Simulation summary

Crystal	Symmetry	Case	Method	Work function [eV]
CoSn4(001)	I41/acd	17.3 Å film	LDA	4.71
V2MoB4(100)	Immm	6.0 Å film	r2SCAN+SOC	4.65